Calculated properties

compound  symmetry  case  functional  result
MoTiN2  P63/mmc, no. 194  (0001) plane strained biaxially by +2%, remaining dimensions unchanged  LDA  mean NN distance 2.148 Å; smallest first-neighbour distance of titanium 2.166 Å; distance from Ti to its farthest first-shell neighbor 2.166 Å
Hf3ZrO8  Pmm2  +1% uniaxial strain along [001], other dimensions held  LDA  mean NN distance 2.052 Å; smallest first-neighbour distance of zirconium 2.065 Å; distance from Zr to its farthest first-shell neighbor 2.353 Å
ordered Cd0.5Zn0.5O  R3m, no. 160  at the lattice parameters of MgZnO2  r²SCAN  mean NN distance 1.919 Å; average distance from the Cd site to its 4 nearest neighbors 2.067 Å
TiTa2AlC2  P3m1  +3.38% shear strain between [11-20] and [0001]  GGA-PBEsol  mean NN distance 2.234 Å; smallest first-neighbour distance of tantalum 2.122 Å; distance from Ta to its farthest first-shell neighbor 2.242 Å
Cd10SSe9  Cm  +3% shear strain between [010] and [100]  GGA-PBEsol  mean NN distance 2.608 Å; smallest first-neighbour distance of sulfur 2.532 Å; distance from S to its farthest first-shell neighbor 2.565 Å
CuAu2ClBr2  P3m1, no. 156  at the lattice parameters of Ag2CuClBr2  GGA-PBE  mean NN distance 2.743 Å; average distance from the Au site to its 6 nearest neighbors 2.890 Å
ordered PbZr0.5Ti0.5O3  Imm2, no. 44  sheared by +4.5% between the [010] and [001] axes  GGA-PBE  mean NN distance 2.053 Å; smallest first-neighbour distance of zirconium 2.009 Å; distance from Zr to its farthest first-shell neighbor 2.271 Å
inverse spinel Mg2SnO4  Imma  +3% shear strain between [010] and [001]  GGA-PBE  mean NN distance 2.036 Å; smallest first-neighbour distance of oxygen 1.996 Å; distance from O to its farthest first-shell neighbor 2.142 Å
PtPI  -  sheet, under an in-plane biaxial strain of +1%  GGA-PBEsol  mean NN distance 2.541 Å; thickness excluding van der Waals radii 2.995 Å; smallest first-neighbour distance of iodine 2.793 Å; distance from I to its farthest first-shell neighbor 2.793 Å
Al6NbTi  C2/m, no. 12  (100) plane strained biaxially by -3.6%, remaining dimensions unchanged  GGA-PBEsol  mean NN distance 2.598 Å; smallest first-neighbour distance of aluminum 2.584 Å; distance from Al to its farthest first-shell neighbor 2.856 Å
anti-CdI2-type Ti2O  -  (0001) plane strained biaxially by -4.5%, remaining dimensions unchanged  GGA-PBE  mean NN distance 2.101 Å; smallest first-neighbour distance of oxygen 2.101 Å; distance from O to its farthest first-shell neighbor 2.101 Å
In3AlO6  R3  +4.5% shear strain between [11-20] and [0001]  GGA-PBE  mean NN distance 2.010 Å; smallest first-neighbour distance of indium 2.107 Å; distance from In to its farthest first-shell neighbor 2.358 Å